{"formula": "amorphous InGaZnO4", "case": "In atom (neighbours O at 2.07, 2.13, 2.17, 2.19 and 2.22 Å; nearest metal Zn at 3.06 Å; 4.19 Å from the defect) at an O vacancy (charge +1; the missing O was bonded to 1 In and 3 Zn; nearest metals Zn at 2.0 Å, In at 2.1 Å, Zn at 2.2 Å, Zn at 2.5 Å and Zn at 3.4 Å)", "xc": "HSE06 on r²SCAN geometries", "remark": "a learned potential made the glass; it may ionize in a larger cell; this form is never the stable one in HSE06", "l = 0 component of the spin population in the atom's PAW augmentation sphere [electrons]": 0.004, "p contribution to the atom's net spin in its projector augmented-wave (PAW) sphere [electrons]": 0.000, "d component of the site-projected spin magnetisation (PAW sphere) [electrons]": 0.000}